Calculated properties

GGA-PBEsol run on rhombohedral lithium mercury antimonide (Li4HgSb2) (R-3m) finished: formation energy = -0.4 eV per atom
OFR2 run on tetragonal intermetallic Hf2Nb2In (I4/mmm) finished: formation energy = -0.1 eV per atom
LAK run on orthorhombic lanthanum indium selenide (LaInSe2) (Pmn2_1) finished: formation energy = -1.5 eV per atom
HSE run on tetragonal intermetallic HfTiMnAu (P4mm) finished: formation energy = 0.0 eV per atom
vdW-DF3-opt2 run on tetragonal intermetallic Y3RuZn2 (P4/mmm) finished: formation energy = -0.4 eV per atom
SCAN run on cubic intermetallic ScNiCuAl (F-43m) finished: formation energy = -0.6 eV per atom
vdW-DF3-opt2 run on tetragonal copper yttrium chloride (CuYCl4) (I-4) finished: formation energy = -1.7 eV per atom
r²SCAN run on monoclinic strontium calcium magnesium telluride (SrCaMgTe3) (C2/c) finished: formation energy = -1.6 eV per atom